DD-PBE0 on HSE06 geometries run on α-Ge, substitutional Cu dopant, at the measured lattice, charge -2, spin 1/2, about Cs symmetry, nucleus: Ge with 4 Ge at 2.45 Å, 4.09 Å from the atom with the most spin, mean of 3 alike (remark: probably depends on the cell's size; sensitive to the k-mesh; the isotropic part lacks core polarization) finished: isotropic ⁷³Ge hyperfine coupling a = -3.98 MHz, axial ⁷³Ge hyperfine coupling b (A∥ = a + 2b) = -1.12 MHz
optB88-vdW//rev-vdW-DF2 run on splitting of surface-bound SiCl2I into surface-bound SiClI and one chlorine adatom on the molybdenum/silicon-terminated (110) face of tetragonal MoSi2 (remark: not checked against measurements) finished: reaction energy (each species adsorbed separately) = -0.26 eV
RPBE on rescaled r2SCAN geometries run on Ru2Al3 (space group I4/mmm), P trapped at a vacancy of Al, the lowest of the inequivalent Al sites, P next to 5 Ru and 5 Al, including the vacancy's formation, P taken from P2 gas, removed Al referred to the pure element (remark: not checked against measurements) finished: solution energy (without zero-point energy) = -0.80 eV, solution energy (with zero-point energy from r2SCAN) = -0.76 eV
HSE06 on r2SCAN geometries run on a-InGaZnO (In:Ga:Zn = 1:4:1), O atom (bonded to 2 Ga and 1 Zn; 3.32 Å from the defect) at interstitial H (charge -1; as a hydroxyl; nearest metals Ga at 2.4 Å, In at 2.7 Å, Ga at 3.0 Å, Ga at 3.3 Å and Ga at 3.4 Å) (remark: such values missed their lab check; a learned potential made the glass; metals trap two of the electrons, and in HSE06 such forms are almost never as stable as charge +1; includes a lasting rearrangement of the glass) finished: quadrupole coupling C_Q of ¹⁷O = 4.92 MHz
r2SCAN+rVV10 run on glassy Ga2O3, reaction Ga-O + HBr → Ga-Br + H-O of one molecule with one Ga-O bond, scission of a representative 2.01 Å bond, with 6 O around the attacked gallium and 3 Ga around the leaving oxygen, whose other bonds lie 112° and 136° from it (remark: this method missed its lab check on reaction energies; a learned potential made the glass; other bonds change too; the search is unsure in glasses with a metal; the molecule falls apart with no barrier; includes a lasting rearrangement of the glass) finished: reaction energy (from the free gas and the empty glass, negative if favourable) = 1.86 eV
HSE06 run on tetragonal O4SiZr (space group #141), defect pair of a P-on-Si substitution and a P-on-Si substitution, charge +1, spin 1/2, about Cs symmetry, nucleus: P with 4 O at 1.53 to 1.55 Å, part of the defect, 3.02 Å from the atom with the most spin (remark: this charge is never the stable one) finished: net spin on the atom (in its Voronoi cell) = 0.000 electrons
PBEsol on rescaled r2SCAN geometries run on hexagonal tantalum aluminum carbide (Ta2AlC) (space group #194), bound F–vacancy pair, with the vacancy on the Al site,, fluorine with 2 Al and 2 Ta in its coordination shell (remark: not checked against measurements) finished: binding energy of interstitial F to the vacancy (positive if they attract, without zero-point energy) = 1.12 eV, binding energy of interstitial F to the vacancy (positive if they attract, with zero-point energy from r2SCAN) = 1.11 eV
PBEsol run on cubic cobalt silicide (CoSi2) (space group #225), F randomly substituted for Co, defect-to-lattice-site ratio 2.9:100, corresponding to 9% of the cobalt positions (remark: many defects may have changed form on relaxing; not fully relaxed) finished: density = 4.87 g/cm³, volume change from the perfect crystal with as many sites (uncertain by 0.5 points or more) = 1.4 %
HSE06 run on wurtzite GaN, interstitial Pt atom, charge +1, spin 1/2, about C1 symmetry, nucleus: Ga with 4 N at 1.90 to 1.95 Å, 3.63 Å from the atom with the most spin (remark: the isotropic part lacks core polarization) finished: principal ⁶⁹Ga hyperfine value (smallest in size) = -20.9 MHz, principal ⁶⁹Ga hyperfine value (middle in size) = -24.0 MHz, principal ⁶⁹Ga hyperfine value (largest in size) = -25.1 MHz
r2SCAN run on InGaZnO4:Ta (R3m, 11.1% substitution on the Zn site, [Ta] = 1.4×10²¹ cm⁻³), crystal with Ga and Zn in separate layers, periodic array of neutral dopants, at the undoped r2SCAN lattice, lowest competing form, site symmetry 1 (remark: not checked against measurements) finished: energy relative to the preferred form with site symmetry m = -0.02 eV, mean nearest-neighbor distance of Ta = 2.009 Å, shortest nearest-neighbor distance of Ta = 1.915 Å, longest nearest-neighbor distance of Ta = 2.239 Å, displacement of Ta from the lattice site = 0.13 Å, magnetic moment per dopant = 0.98 μB
HSE06 ΔSCF on r2SCAN+rVV10 geometries run on β-Si3N4(10-10) surface with 4.5 NH2 and 4.5 NH groups per nm², C atom (bonded to 3 H and Al; C-Al 1.96 Å) of intact adsorbed AlMe2Cl, coverage 0.76 × 10¹⁴ cm⁻² (remark: its lab check passed, but had no case like this) finished: core-level C 1s binding energy (from the vacuum level of the adsorbate-free surface, calibrated to one measured line) = 287.71 eV
harmonic transition-state theory on RPBE//rev-vdW-DF2 run on reaction Al(C2H5)2(Cp)* → Al(C2H5)(Cp)* + C2H5* on Al-terminated RuAl(100) (remark: an adsorbate's ring lies on the surface, and has nearly left its metal) finished: log10 of the forward rate constant in s⁻¹ (200 °C) = 3.8, log10 of the forward rate constant in s⁻¹ (300 °C) = 5.4, log10 of the forward rate constant in s⁻¹ (400 °C) = 6.5
HSE06 on HSE06+D3(BJ) geometries run on HfO2 (amorphous) on WS2 (monolayer), O atom (bonded to 1 O at 1.46 Å and 2 Hf at 2.25 to 2.26 Å; 0.0 Å from the defect's centre; 1.5 Å into the amorphous HfO2 from the interface) at an O dangling bond (backed by three Hf) (charge +1; 1.5 Å into the amorphous HfO2 from the interface) in a stack (remark: one small model of the interface; the defect has rebonded away from its first site) finished: intrinsic-atomic-orbital (IAO) charge of O (ground state) = -0.45 e
DD-r2SCAN run on alpha-Al2O3 (space group #167), defect pair of a Hf-on-Al substitution and a La-on-Al substitution, most favourable atomic arrangement for each defect charge (remark: not checked against measurements) finished: transition level above valence band (+1/0) = 7.78 eV, pressure coefficient of the transition level's height above the valence band (+1/0) = 11 meV/GPa, pressure coefficient of the transition level's depth below the conduction band (+1/0) = 39 meV/GPa
TASK run on interstitial H near the interface of Si3N4 on the polar faces of GaN, 5.0 Å into the amorphous Si3N4 from interface 1, the Ga face, (0001), of GaN against Si3N4, bonded to 1 N at charge +1, bonded to 1 Si at charge -1 (remark: one site in one model; shallow levels aren't counted; its depth differs with its charge) finished: stable charge with the Fermi level at the VBM of GaN = 1 e, stable charge with the Fermi level at the CBM of GaN = -1 e
HSE06 run on hafnium zirconium oxide (HfZrO4) (space group #7), defect pair of a La-on-Hf substitution and a Si-on-Hf substitution, polar orthorhombic phase, Hf and Zr in alternate (001) planes, charge 0, spin 1/2, about C1 symmetry, nucleus: Zr with 7 O at 2.05 to 2.26 Å, 2.26 Å from the atom with the most spin (remark: a lower, rearranged state exists) finished: quadrupole coupling eQVzz/h of ⁹¹Zr = -41.8 MHz, field-gradient asymmetry η = 0.07, net spin on the atom (in its Voronoi cell) = -0.012 electrons, net s spin on the atom (in its PAW sphere) = -0.002 electrons, net p spin on the atom (in its PAW sphere) = -0.001 electrons, net d spin on the atom (in its PAW sphere) = -0.008 electrons